Simulation summary

We ran r²SCAN on In2B2PAs3 [Cm] ((010)-plane biaxial strain: -0.75%) and found that its length of lattice vector a is 13.63 Å, its b lattice parameter is 3.775 Å, its cell length c is 6.704 Å, its density is 5.396 g/cm3, its average distance from each atom to its closest neighbor is 2.205 Å and its shortest center-to-vertex distance in the In coordination polyhedron is 2.500 Å.